At the r2SCAN meta-GGA level, Pt5S4 (P21/c) shows a shear modulus of 67.2 GPa, a Young's modulus of 177 GPa, a Poisson ratio of 0.32, a density of 12.1 g/cm³, a hydrostatic bulk modulus of 162 GPa and a universal anisotropy index of 0.97.

At the r2SCAN+rVV10 level, monoclinic C₁₃H₁₅CuN₃O₅ (No. 7) shows a shear modulus of 7.1 GPa, a Young's modulus of 18.6 GPa, a Poisson ratio of 0.31, a density of 1.70 g/cm³, a hydrostatic bulk modulus of 13.4 GPa and a universal anisotropy index of 2.7.

At the r2SCAN+rVV10 level, rhombohedral AgSeTe (No. 160) shows a shear modulus of 9.5 GPa, a Young's modulus of 27.0 GPa, a Poisson ratio of 0.42, a density of 6.38 g/cm³, a hydrostatic bulk modulus of 50.4 GPa and a universal anisotropy index of 1.5.

According to r2SCAN+rVV10, rhombohedral ClIOPa (No. 160) has a shear modulus of 21.8 GPa, a Young's modulus of 56.7 GPa, a Poisson ratio of 0.30, a density of 7.01 g/cm³, a hydrostatic bulk modulus of 30.8 GPa and a universal anisotropy index of 5.5.

At the r2SCAN meta-GGA level, cubic AuInNb₆ (No. 200) shows a shear modulus of 47.6 GPa, a Young's modulus of 131 GPa, a Poisson ratio of 0.38, a density of 9.93 g/cm³, a hydrostatic bulk modulus of 178 GPa and a universal anisotropy index of 1.4.

According to r2SCAN meta-GGA, cubic Co₄IrNb (No. 216) has a shear modulus of 92.2 GPa, a Young's modulus of 246 GPa, a Poisson ratio of 0.33, a density of 11.6 g/cm³, a hydrostatic bulk modulus of 244 GPa and a universal anisotropy index of 0.02.

According to r2SCAN meta-GGA, cubic CoIrTaZn (No. 216) has a shear modulus of 83.6 GPa, a Young's modulus of 224 GPa, a Poisson ratio of 0.34, a density of 14.7 g/cm³, a hydrostatic bulk modulus of 230 GPa and a universal anisotropy index of 1.4.

At the r2SCAN+rVV10 level, orthorhombic K₂Te₂Zn (No. 72) shows a shear modulus of 9.2 GPa, a Young's modulus of 24.0 GPa, a Poisson ratio of 0.31, a density of 3.81 g/cm³, a hydrostatic bulk modulus of 20.8 GPa and a universal anisotropy index of 1.2.

At the r2SCAN meta-GGA level, tetragonal Fe₃Mn₂Zn (No. 123) shows a shear modulus of 58.6 GPa, a Young's modulus of 151 GPa, a Poisson ratio of 0.29, a density of 7.38 g/cm³, a hydrostatic bulk modulus of 120 GPa and a universal anisotropy index of 5.0.

At the r2SCAN meta-GGA level, tetragonal InRu₂Ta (No. 123) shows a shear modulus of 103 GPa, a Young's modulus of 267 GPa, a Poisson ratio of 0.30, a density of 12.8 g/cm³, a hydrostatic bulk modulus of 220 GPa and a universal anisotropy index of 0.10.

According to r2SCAN meta-GGA, ScFeCo (Imma) has a shear modulus of 65.9 GPa, a Young's modulus of 169 GPa, a Poisson ratio of 0.28, a density of 6.21 g/cm³, a hydrostatic bulk modulus of 130 GPa and a universal anisotropy index of 0.44.

According to r2SCAN meta-GGA, cubic BaMgO₆SrW (No. 216) has a shear modulus of 87.2 GPa, a Young's modulus of 217 GPa, a Poisson ratio of 0.24, a density of 6.82 g/cm³, a hydrostatic bulk modulus of 140 GPa and a universal anisotropy index of 0.09.

According to r2SCAN+rVV10, hexagonal Bi₃La₁₀Te₃ (No. 189) has a shear modulus of 29.3 GPa, a Young's modulus of 75.0 GPa, a Poisson ratio of 0.28, a density of 7.55 g/cm³, a hydrostatic bulk modulus of 56.8 GPa and a universal anisotropy index of 0.17.

At the r2SCAN+rVV10 level, Cu2WTe4 (P-42m) shows a shear modulus of 15.7 GPa, a Young's modulus of 38.9 GPa, a Poisson ratio of 0.24, a density of 6.88 g/cm³, a hydrostatic bulk modulus of 23.0 GPa and a universal anisotropy index of 1.2.

According to r2SCAN meta-GGA, monoclinic AsBePSn (No. 9) has a shear modulus of 50.8 GPa, a Young's modulus of 124 GPa, a Poisson ratio of 0.22, a density of 4.61 g/cm³, a hydrostatic bulk modulus of 73.2 GPa and a universal anisotropy index of 0.34.

According to r2SCAN+rVV10, monoclinic FPtTe₂ (No. 12) has a shear modulus of 18.0 GPa, a Young's modulus of 46.9 GPa, a Poisson ratio of 0.30, a density of 8.63 g/cm³, a hydrostatic bulk modulus of 31.7 GPa and a universal anisotropy index of 6.8.